First-principles data

Ru (ruthenium) (P6₃/mmc, no. 194), defect pair of copper and off-center chlorine, each replacing one ruthenium atom,, 96-site supercell
functional: r²SCAN
remark: not checked against measurements; may include binding to the vacancy beside Cl; only an order of magnitude, with no vibrational entropy
log10 of the equilibrium pairing constant (the pairs' concentration over the product of the lone atoms', all per host atom, in dilute solution at 100 °C): 5.9
log10 of the equilibrium pairing constant (the pairs' concentration over the product of the lone atoms', all per host atom, in dilute solution at 400 °C): 3.7

Mo (molybdenum) (Im-3m, no. 229), substitutional-interstitial Mn-C pair (Mn on the Mo site), 108-site supercell
functional: PBEsol on rescaled r2SCAN geometries
remark: not checked against measurements; the functionals find different magnetic states; the interaction reaches far, so further shells and periodic images may matter; only an order of magnitude, with no vibrational entropy
log10 of the equilibrium pairing constant (the pairs' concentration over the product of the lone atoms', all per host atom, in dilute solution at 100 °C): 14.2
log10 of the equilibrium pairing constant (the pairs' concentration over the product of the lone atoms', all per host atom, in dilute solution at 400 °C): 8.0

Cu (copper) (Fm-3m, no. 225), substitutional Mn-Cl pair (both on Cu sites), 108-site supercell
functional: RPBE on rescaled r2SCAN geometries
remark: not checked against measurements; only an order of magnitude, with no vibrational entropy
log10 of the equilibrium pairing constant (the pairs' concentration over the product of the lone atoms', all per host atom, in dilute solution at 100 °C): 2.3
log10 of the equilibrium pairing constant (the pairs' concentration over the product of the lone atoms', all per host atom, in dilute solution at 400 °C): 2.0

Ir (iridium) (Fm-3m, no. 225), interstitial carbon paired with off-centre substitutional fluorine on the iridium site, 108-site supercell
functional: RPBE on rescaled r2SCAN geometries
remark: not checked against measurements; may include binding to the vacancy beside F; the interaction reaches far, so further shells and periodic images may matter; only an order of magnitude, with no vibrational entropy
log10 of the equilibrium pairing constant (the pairs' concentration over the product of the lone atoms', all per host atom, in dilute solution at 100 °C): 16.4
log10 of the equilibrium pairing constant (the pairs' concentration over the product of the lone atoms', all per host atom, in dilute solution at 400 °C): 9.1